Computed values

* monoclinic Cu6 Ga3 Zn1 in P2<sub>1</sub>/m, no. 11: r2SCAN meta-GGA nearest neighbours (Cu–Ga) 2.55 Å, nearest neighbours (Cu–Zn) 2.55 Å, nearest neighbours (Cu–Cu) 2.56 Å
* tetragonal Ir1 La1 Rh1 Si2 in I-4m2, no. 119: r2SCAN meta-GGA nearest neighbours (Ir–Si) 2.41 Å, nearest neighbours (Rh–Si) 2.41 Å, nearest neighbours (La–Si) 3.21 Å
* Rb2MoS3 in P-1: r2SCAN+rVV10 nearest neighbours (Mo–S) 2.24 Å, nearest neighbours (Rb–S) 3.29 Å
* rhombohedral Ag1 At1 Ca2 O6 in R3, no. 146: r2SCAN meta-GGA nearest neighbours (At–O) 2.03 Å, nearest neighbours (Ag–O) 2.29 Å, nearest neighbours (Ca–O) 2.30 Å
* AgZnCl3 in C2/c: r2SCAN+rVV10 nearest neighbours (Zn–Cl) 2.23 Å, nearest neighbours (Ag–Cl) 2.61 Å
* tetragonal Ge1 In2 Te1 in I-42d, no. 122: r2SCAN+rVV10 nearest neighbours (In–Ge) 2.60 Å, nearest neighbours (In–Te) 2.93 Å
* orthorhombic Hg3 K2 S8 Sn2 in Aea2, no. 41: r2SCAN+rVV10 nearest neighbours (Sn–S) 2.35 Å, nearest neighbours (Hg–S) 2.36 Å, nearest neighbours (K–S) 3.20 Å
* orthorhombic S6 Ta3 Te2 W1 in Imm2, no. 44: r2SCAN+rVV10 nearest neighbours (Ta–S) 2.41 Å, nearest neighbours (W–S) 2.43 Å, nearest neighbours (Ta–Te) 2.78 Å